[WC] BaSrS3 (space group I4_1md, no. 109) (remark: doubtful: it includes the strain energy of another functional's geometry): energy of mixing ΔE_mix (reference states: Ba2S3 and Sr2S3, both in space group I41md) = 23.69 meV/atom